First-principles data

Within HSE06, the (11-20) surface of RhTeS2 (space group R-3m) (8.8 Å film) is found to have a density of states within about 0.2 eV of the Fermi level of 0.220 states/eV per atom.
Within r2SCAN, the point defect P_{O} in HLaO (space group F-43m) (1 in 8) is found to have a net spin moment of the cell of 1 μB and a largest spin moment on one atom of 0.472 μB.
Within GW (G0W0@r2SCAN), the point defect Sb_{P} (site 8 of 8) in ordered In0.125Ga0.875P (space group R3m) (1 in 24) is found to have a calculated widest gap near the Fermi level of 1.972 eV and a calculated gap between filled and empty levels of 1.972 eV.
Within r2SCAN, the neutral point defect V_{Ca} in ordered Ba0.75Ca0.25Se (space group P4/mmm) (32-atom cell, from the pure elements) is found to have a defect formation energy of 6.77 eV.